r²SCAN with semicore states run on low-density a-InGaZnO4 (ρ = 5.53 g/cm³), In atom (bonded to 6 O at 2.11 to 2.40 Å), melt-quench model no. 4, without defects (remark: such values missed their lab check, which had only other elements; a learned potential made the glass) finished: ¹¹⁵In quadrupolar coupling constant C_Q = 232 MHz